Q: What does HSE03 give for a neutral vacancy on the Zn sublattice (V_{Zn}) (site 3 of 4) in Sr3Zn11 in C2/m (supercell of 28 atoms)?
A: The density of electronic states g(E) within roughly 0.4 eV on either side of the Fermi level is 0.399 states/eV per atom.